- Zr2Ti4CrN7 in I4/mmm, Mn substituting for Ti (site 1 of 2), 25% Mn: DFT (PBEsol) (remark: not the ground state) average DOS within approximately ±0.4 eV of the Fermi level 0.443 states/eV per atom, spin polarisation in the vicinity of the Fermi level -3.93 %, total spin moment per cell 5.114 μB, largest local spin magnetic moment μ_spin 2.642 μB
- (10-10) hexagonal TiTaAl surface in P6₃/mmc, 3.9 Å film: r2SCAN meta-GGA average DOS within approximately ±0.2 eV of the Fermi level 1.049 states/eV per atom
- orthorhombic Y₄AlS₃ in Cmmm, neutral Yᵢ, 32-atom cell, from the pure elements: r²SCAN+SOC (remark: doubtful: it includes the strain energy of another functional's geometry) energy of formation 4.5 eV
- LiScAuAl in F-43m: r2SCAN meta-GGA CBM effective mass 0.80 m0
- hexagonal Hf₄SiN₃ in P6₃/mmc, neutral Cᵢ, 48-atom cell, from the pure elements: HSE06 hybrid DFT (remark: doubtful: it includes the strain energy of another functional's geometry) energy of formation 0.1 eV
- (110) monoclinic Sc₃In₂Te₆ surface in C2/m, 5.9 Å film: DFT (PBEsol) average DOS within approximately ±0.2 eV of the Fermi level 0.422 states/eV per atom
- RuS in P4/nmm, sheet, 4 layers: r²SCAN+D3(BJ) E_vac − EF 4.8 eV
- PdNi2P in Cmcm, (001) surface, 9.7 Å film: SCAN+rVV10 E_vac − EF 4.3 eV
- CdSe in P42/mnm, (001) surface, 4.3 Å film: r2SCAN meta-GGA EA 3.5 eV; vs experiment: CdSe (wurtzite, P63mc): electron affinity 4.95 eV (300 K)
- (101) tetragonal Hf₃Mn₂Ir surface in P4/mmm, 12.0 Å film: GAM (remark: doubtful: it includes the strain energy of another functional's geometry) specific surface energy 2.1 J m-2
- LiInSi₂O₆ pyroxene: HSE06 hybrid DFT ΔEf -2.6 eV/atom
- (100) tetragonal SrHfPt surface in P4/nmm, 4.7 Å film: r2SCAN meta-GGA calculated bandgap 0.0 eV
- geikielite (magnesium titanate) in R-3, Na_Mg, 1 in 8: r2SCAN meta-GGA a-axis length 5.073 Å, cell parameter along the c axis 14.00 Å, average bond length at the dopant site (6 nearest neighbors) 2.265 Å, atomic volume change ΔΩ/Ω0 1.613 %
- monoclinic ordered Zr₀.₅Ti₀.₅Se₂ in P2/m, Bi_Zr, 1 in 4: rVV10 substitution energy E_sub 3.6 eV
- (100) tetragonal ordered Cd₀.₈Zn₀.₂Se₀.₂Te₀.₈ surface in I-4m2, 9.0 Å film: HSE06 hybrid DFT EA 3.7 eV
- cubic Cs₂MnCl₆ in Fm-3m: HSE06 hybrid DFT magnetic moment 0.3 μB/atom
- CuAg3Cd2I8 in C2: PET-OMat-S (machine-learned potential) average volume per atom 39 Å³ per atom
- Cr3Al4 in I4/mmm, neutral Cr vacancy (8-fold site), 35-atom cell, Cr-rich: r²SCAN+rVV10 (remark: doubtful: it includes the strain energy of another functional's geometry) energy of formation 1.4 eV
- (111) Cu3Au-type MnPd₃ surface, 4.4 Å film: HSE06 hybrid DFT largest local spin magnetic moment μ_spin 4.479 μB
- (101) tetragonal MoPt₃Cu₂ surface in P4/mmm, 5.3 Å film: r2SCAN meta-GGA specific surface energy 2.0 J m-2
- Pd2AgGa in P4/mmm: HSE06 hybrid DFT calculated bandgap 0.0 eV
- CsO4Br in I41/amd, (001) surface, 18.5 Å film: r2SCAN meta-GGA specific surface energy 0.1 J m-2
- ScTlGeCl6, (11-20) film, about 10 Å thick (on the ordered crystal's own axes): N12-SX EA 3.0 eV
- rhombohedral LaY₄Se₅ in R-3m: r²SCAN+SOC average DOS within approximately ±0.4 eV of the Fermi level 0.493 states/eV per atom
- Ca2Pt4Al3Si in P-4m2, Sn substituting for Al (5-fold site), 1 in 12: BEEF-vdW (remark: doubtful: it includes the strain energy of another functional's geometry) substitution energy E_sub 0.9 eV
- tetragonal Zr₂PdS₄ in I4₁/amd, B_S, 1 in 16: DFT (PBEsol) substitution energy E_sub 4.4 eV
- UO2Br in Cmcm, sheet, 2 layers: LDA+U+SOC (remark: doubtful: differences from other cells or methods may come from unequal k-meshes, smearings or other settings) largest local spin magnetic moment μ_spin 0.422 μB, largest single-atom μ_orb (magnitude) 1.216 μB
- (001) cubic YFeF₆ surface in Fm-3m, 12.3 Å film: r2SCAN meta-GGA IP 7.9 eV
- orthorhombic ordered Si₀.₅Ge₀.₅ in Pnnm: PET-OMat-S (machine-learned potential) ΔEf 0.0 eV/atom
- orthorhombic Ca₄MgS₅ in Immm: SevenNet-0 (machine-learned potential) average volume per atom 22 Å³ per atom
- CaCuIn in P31m, neutral Cu vacancy (next to 3 Ca and 6 In), 27-atom cell, from the pure elements: MACE-MPA-0 (machine-learned potential) energy of formation 0.5 eV
- Mo2C in P-31m, Cu substituting for Mo, 1 in 18: HSE06 hybrid DFT average DOS within approximately ±0.4 eV of the Fermi level 0.417 states/eV per atom